First-principles data

O₂* → 2 O* on C₂H₅-precovered Ru(0001) (5.9 C₂H₅/nm²), cell cross-section 1.02 nm^2 / harmonic transition-state theory on optB88-vdW//rev-vdW-DF2 (remark: the same calculation in rev-vdW-DF2 missed its lab check on clean surfaces' barriers; an adsorbed state may be short-lived; no saddle was found on the path) / log10 of the forward rate constant in s⁻¹ (200 °C): 12.8 / log10 of the forward rate constant in s⁻¹ (300 °C): 12.9 / log10 of the forward rate constant in s⁻¹ (400 °C): 13.0
cyclo[C(C)CHCHCHCH](ads) + O(ads) → cyclo[C(C)CCHCHCH](ads) + OH(ads) on Ir(211) / harmonic transition-state theory on RPBE//rev-vdW-DF2 (remark: the barrier may be too low, as DFT didn't follow the whole path) / log10 of the forward rate constant in s⁻¹ (200 °C, per site at unit coverages): -2.9 / log10 of the forward rate constant in s⁻¹ (300 °C, per site at unit coverages): -0.1 / log10 of the forward rate constant in s⁻¹ (400 °C, per site at unit coverages): 1.8 / log10 of the backward rate constant in s⁻¹ (300 °C, per site at unit coverages): 2.1
Ru(C₆H₆)* dissociation to Ru* + C₆H₆* over Al-terminated RuAl(100) / harmonic transition-state theory on optB88-vdW//rev-vdW-DF2 (remark: the same calculation in rev-vdW-DF2 missed its lab check on barriers; only an estimate, as no saddle converged) / log10 of the forward rate constant in s⁻¹ (200 °C): -7.3 / log10 of the forward rate constant in s⁻¹ (300 °C): -3.8 / log10 of the forward rate constant in s⁻¹ (400 °C): -1.3 / log10 of the backward rate constant in s⁻¹ (300 °C, per site at unit coverages): 5.5
reaction HCl* + O* → OH* + Cl* on Mo(110) / harmonic transition-state theory on RPBE//rev-vdW-DF2 (remark: no saddle, as the path falls straight to the products) / log10 of the forward rate constant in s⁻¹ (200 °C, per site at unit coverages): 12.6 / log10 of the forward rate constant in s⁻¹ (300 °C, per site at unit coverages): 12.6 / log10 of the forward rate constant in s⁻¹ (400 °C, per site at unit coverages): 12.6 / log10 of the backward rate constant in s⁻¹ (300 °C, per site at unit coverages): 4.9
elementary step HN(CH₃)₂* + * → CH₃NHCH₂* + H* on Cu(111) / harmonic transition-state theory on rev-vdW-DF2 (remark: this method missed its lab check on barriers) / log10 of the forward rate constant in s⁻¹ (200 °C): 1.5 / log10 of the forward rate constant in s⁻¹ (300 °C): 3.6 / log10 of the forward rate constant in s⁻¹ (400 °C): 5.1 / log10 of the backward rate constant in s⁻¹ (300 °C, per site at unit coverages): 10.2 / log10 of the reaction probability per collision from the gas (300 °C): -6.2
bond scission in MoO(HCl)(NH₂)Cl₂* to give MoO(NH₂)Cl₂* and HCl* on a β-Mo₂N(001) slab terminated by Mo and N atoms / harmonic transition-state theory on RPBE//rev-vdW-DF2 (remark: the saddle is mainly another motion than the bond's breaking) / log10 of the forward rate constant in s⁻¹ (200 °C): 9.3 / log10 of the forward rate constant in s⁻¹ (300 °C): 10.2 / log10 of the forward rate constant in s⁻¹ (400 °C): 10.8 / log10 of the backward rate constant in s⁻¹ (300 °C, per site at unit coverages): 9.9
the reaction HfCl* → Hf* + Cl* on Si-terminated HfSi(210) (axes b < c < a) / harmonic transition-state theory on RPBE//rev-vdW-DF2 / log10 of the forward rate constant in s⁻¹ (200 °C): -0.6 / log10 of the forward rate constant in s⁻¹ (300 °C): 1.7 / log10 of the forward rate constant in s⁻¹ (400 °C): 3.4 / log10 of the backward rate constant in s⁻¹ (300 °C, per site at unit coverages): 9.5
the reaction C2H2* → CHC* + H* on Hf/N-terminated HfN(100) / harmonic transition-state theory on RPBE//rev-vdW-DF2 (remark: the program warned about an electronic state) / log10 of the forward rate constant in s⁻¹ (200 °C): 2.6 / log10 of the forward rate constant in s⁻¹ (300 °C): 4.5 / log10 of the forward rate constant in s⁻¹ (400 °C): 5.8 / log10 of the backward rate constant in s⁻¹ (300 °C, per site at unit coverages): 4.0
dissociation of adsorbed BN into adsorbed B and N on Si-terminated NiSi₂(111) / harmonic transition-state theory on RPBE//rev-vdW-DF2 (remark: the surface itself rearranges) / log10 of the forward rate constant in s⁻¹ (200 °C): -10.9 / log10 of the forward rate constant in s⁻¹ (300 °C): -6.9 / log10 of the forward rate constant in s⁻¹ (400 °C): -4.0
decomposition of SiH₂Cl₂* to SiHCl₂* + H* over Co/Si-terminated CoSi(100) in the presence of preadsorbed atomic chlorine (8.5 atoms/nm²), cell cross-section 1.17 nm^2 / harmonic transition-state theory on r2SCAN+rVV10//rev-vdW-DF2 (remark: the same calculation in rev-vdW-DF2 missed its lab check on clean surfaces' barriers; the surface itself rearranges; it may split as it lands; the energy of spin polarization is rev-vdW-DF2's; getting through the layer probably has a higher barrier; the slab's lower magnetic state isn't used) / log10 of the forward rate constant in s⁻¹ (200 °C): 0.1 / log10 of the forward rate constant in s⁻¹ (300 °C): 2.1 / log10 of the forward rate constant in s⁻¹ (400 °C): 3.5
AlH₂–N(CH₃)₃ bond cleavage in adsorbed AlH₂(N(CH₃)₃), leaving AlH₂* and N(CH₃)₃*, on the Al/Sc-terminated (111) surface of Al₃Sc / harmonic transition-state theory on rev-vdW-DF2 (remark: this method missed its lab check on barriers) / log10 of the forward rate constant in s⁻¹ (200 °C): 7.2 / log10 of the forward rate constant in s⁻¹ (300 °C): 8.3 / log10 of the forward rate constant in s⁻¹ (400 °C): 9.1 / log10 of the backward rate constant in s⁻¹ (300 °C, per site at unit coverages): 8.3
the reaction SiBr* → Br* + Si* on Si-terminated NbSi2(10-12) / harmonic transition-state theory on optB88-vdW//rev-vdW-DF2 (remark: the same calculation in rev-vdW-DF2 missed its lab check on barriers; no saddle, as the path falls straight to the products) / log10 of the forward rate constant in s⁻¹ (200 °C): 6.8 / log10 of the forward rate constant in s⁻¹ (300 °C): 7.8 / log10 of the forward rate constant in s⁻¹ (400 °C): 8.5 / log10 of the backward rate constant in s⁻¹ (300 °C, per site at unit coverages): 6.1